First-principles data

Formula; Symmetry; Case; Functional; Calculated widest gap near the Fermi level [eV]; Calculated gap between filled and empty levels [eV]
tetragonal ordered Hf₀.₅Zr₀.₅SiO₄; No. 119; point defect Hf_Si[0] (site 2 of 2), 36-atom supercell; HSE06@PBE; 6.828; 6.828
cubic ordered Sn₀.₇₅Si₀.₂₅C; No. 215; point defect Sn_Si[0], 32-atom supercell; PBE0@PBE; 2.866; 2.866
monoclinic TiSiN₂O; No. 9; point defect Vac_O[0], 30-atom supercell; PBE0; 3.545; 3.545
orthorhombic Ca₃GeS; No. 62; point defect N_S, 12.5% N substitution; DFT-PBEsol; 0.626; 0.000